{"compound": "BiSbSeTe2", "space_group": "R3m", "method": "r2SCAN+rVV10", "volume [Å^3/atom]": 32.1}
{"compound": "ScB7P8", "space_group": "P-6m2", "method": "PBE+D3(BJ)", "theoretical band gap [eV]": 0.15}
{"compound": "SnCdNa2Se4", "space_group": "C2/m", "system": "biaxially strained by -1.5% in the (010) plane", "method": "PET-OMAD-S (machine-learned potential)", "volume [Å^3/atom]": 23.4}
{"compound": "CsCl-type LaMg", "method": "PBEsol", "single-crystal elastic constant C44 [GPa]": 39.34, "isotropic Poisson ratio (VRH)": 0.253, "isotropic aggregate V_P [km/s]": 3.801, "transverse acoustic velocity v_T in polycrystalline form [km/s]": 2.186, "θ_D from elastic constants [K]": 232.9}
{"compound": "NaAsNF", "space_group": "R3m", "method": "SevenNet-0+D3(BJ) (machine-learned potential)", "formation enthalpy [eV per atom]": -1.01}
{"compound": "RhFeLiO4", "space_group": "Imma", "method": "PBE+U", "maximum site-projected spin moment [μ_B]": 4.220}
{"compound": "YAgCs2Cl6", "space_group": "Fm-3m", "method": "PET-MAD-S 1.6 (machine-learned potential)", "volume [Å^3/atom]": 30.9}
{"compound": "Zn2AsBr", "space_group": "R3m", "system": "under +0.75% shear between [0001] and [1-100]", "method": "LDA", "average nearest-neighbor distance [Å]": 2.396, "minimum first-shell distance around Zn [Å]": 2.311, "distance from Zn to its farthest first-shell neighbor [Å]": 2.343}